Calculated properties

| formula | system | method | remark | result |
|---|---|---|---|---|
| regular C-C bond with added H and OH near the interface of SiO2 on the polar faces of 4H-SiC (model 4) | interface 1 (SiO2 on the silicon face, (0001), of 4H-SiC), 1.1 Å into the 4H-SiC | HSE06 | one site in one model; the defect moves or rebonds away from this site; its depth differs with its charge | total spin magnetization in charge state -2 0.00 μB |
| neighbouring Mn_W + O_Se defect pair in a free-standing 2H-WSe2 monolayer | - | HSE06 | the spin is unsure; may be a broken-symmetry spin state; such sites, shapes and spins missed their lab check | total spin moment, charge state +1 0.0 μB |
| Ta on S's site in free-standing monolayer 2H-WS2 | - | HSE06 | the spin is unsure; such sites, shapes and spins missed their lab check | total spin moment, charge state -1 2 μB |
| substitutional Ti on an In site near the amorphous HfO2/amorphous In3GaZn2O8 interface | at a depth of 0.9 Å in amorphous In3GaZn2O8 from interface 2, 6-fold coordinated by O | HSE06 | one site in one model | total spin magnetization in charge state +1 0.00 μB; length of the shortest bond formed by the Ti atom, with O, charge state +1 1.763 Å; intrinsic atomic orbital (IAO) partial charge of Ti in charge state +1 1.54 e |
| silicon vacancy (V_Si) in the vicinity of the Si(001)-Si4O5N2 interface | 2.1 Å into the Si from interface 1, Si coordination 4 | HSE06 | one site in one model | total spin magnetization in charge state +2 0.00 μB; smallest Si-Si interatomic distance across the vacant site (charge state +2) 2.52 Å |
| an O vacancy with added N near the interface of amorphous SiO2 on amorphous InGaZnO4 (model 2) | 1.3 Å into the amorphous InGaZnO4 from interface 2 | HSE06 | one site in one model | total spin magnetization in charge state +5 0.00 μB; length of the shortest bond formed by the N atom, with O, charge state +5 1.227 Å; intrinsic atomic orbital (IAO) partial charge of N in charge state +5 0.37 e |
| substitutional N on an O site near the amorphous HfO2/amorphous InGaZn4O7 interface | at a depth of 5.5 Å in amorphous HfO2 from interface 2, 4-fold coordinated by Hf | HSE06 | one site in one model | total spin magnetization in charge state +2 1 μB; length of the shortest bond formed by the N atom, with O, charge state +2 1.353 Å; intrinsic atomic orbital (IAO) partial charge of N in charge state +2 -0.37 e; largest Hirshfeld atomic magnetic moment, on N, in charge state +2 0.63 μB |
| 2% biaxially compressed free-standing ML 2H-MoS2 containing one P_S defect | - | HSE06 | the spin is unsure; such sites, shapes and spins missed their lab check | total spin moment, charge state +1 2 μB |
| one O2 molecule on free-standing 1L h-BN with a double-ring V10 pore, its 8 pore-edge atoms each carrying one H | upper-side physisorbed state, the relaxed defect's two faces being inequivalent and one denoted upper | RPBE-D3(0) on r2SCAN+rVV10 geometries | the molecule can also react with the sheet | M_tot (spin) 2 μB |
| Sn on Ga's site near the interface of amorphous HfO2 on amorphous InGa3Zn2O8 | 6.3 Å into the amorphous InGa3Zn2O8 from interface 1, at a site bonded to 5 O | HSE06 | one site in one model | total spin magnetization in charge state +1 0.00 μB; length of the shortest bond formed by the Sn atom, with O, charge state +1 1.971 Å; intrinsic atomic orbital (IAO) partial charge of Sn in charge state +1 1.77 e |
| Au on Si's site with added H near the interface of SiO2 on Si0.75Ge0.25(001) strained to Si | 3.6 Å into the Si0.75Ge0.25 from interface 1 | HSE06 | one site in one model | total spin magnetization in charge state 0 0.00 μB |
| Ga vacancy near the SiO2/Al0.25Ga0.75N interface, polar faces | Al0.25Ga0.75N (000-1) N-face against SiO2, interface 2, 3.9 Å into Al0.25Ga0.75N, site bonded to 4 N | HSE06 | one site in one model | total spin magnetization in charge state -3 0.00 μB; smallest N-N interatomic distance across the vacant site (charge state -3) 3.45 Å |